Computed values

## a Si dangling bond (backed by three C) with Sb in place of the Si near the interface of nitrided SiO2 on the polar faces of 4H-SiC, 0.7 Å into the 4H-SiC from interface 1, the Si face, (0001), of 4H-SiC against nitrided SiO2
r2SCAN meta-GGA results
remark: one site in one model; shallow levels aren't counted
q (stable for all E_F in the 4H-SiC gap): 0.00 e